Calculated properties

## α-Pt12Si5 (101) surface
r2SCAN results
surface energy σ: 1.6 J/m^2